Simulation summary

crystal  symmetry  system  theory  volume per atom [A^3/atom]
Co3Mo3Ta2  Amm2  pressure: 5 GPa  PBE  14.2
Al6Cu3Mn2Re  C2/m  +1.5% uniaxial strain parallel to [001]  PBE  13.6